Simulation summary

* Tl3ScU2Se6 (C2/m): r2SCAN+rVV10 spacing between the uppermost valence band and the next one of like spin 0.00 eV
* Tl3UGe2Te6 (C2/m, monoclinic): r2SCAN+rVV10 spacing between the uppermost valence band and the next one of like spin 0.12 eV
* RhOF (P21, monoclinic): r2SCAN spacing between the uppermost valence band and the next one of like spin 0.13 eV
* K3CePu2Se6 (C2/m, monoclinic): r2SCAN+rVV10 spacing between the uppermost valence band and the next one of like spin 0.40 eV, separation of the valence-band edges of the two spin channels 1.65 eV